DFT results

low-cristobalite SiO₂(101) (single-silanol coverage: 4.9 nm⁻²), band of the torsion of OH bonded to Si (mixed with the bend of OH bonded to Hf and Zr; one mode per cell) at the reacting site after the step Zr-O-H* + HfCl4 → Zr-O-HfCl3* + HCl (earlier: ZrCl4 binds at O-H and loses Cl as HCl, then H2O replaces the grafted group's Cl with OH, releasing HCl (three times)), 1.6 nm² supercell by rev-vdW-DF2 (remark: such values missed their lab check in r2SCAN+rVV10; the product may have lower forms; less sure, as it couples to atoms that were held) → wave number (harmonic) 503 1/cm